| compound | case | theory | transition-state energy relative to the adsorbed reactant [eV] |
|---|---|---|---|
| the reaction acac* → CH3C(O)CHC(CH2)O* + H* on Ru(0001) | acac: acetylacetonate | RPBE//rev-vdW-DF2 | 0.34 |